First-principles data

Calculations on a complex of Cl replacing O and Ca replacing Zr (ClO–CaZr) in baddeleyite (ZrO2) (charge 0, spin 1/2, on the O site with 3 Zr at a mean 2.09 Å, about C1 symmetry, nucleus: Zr with 7 O at 2.07 to 2.29 Å and 1 Cl at 2.87 Å, 2.13 Å from the atom with the most spin) with DD-PBE0 on HSE06 geometries (remark: this charge is never the stable one; the isotropic part lacks core polarization) yield an axial ⁹¹Zr hyperfine coupling b (A∥ = a + 2b) of -0.35 MHz.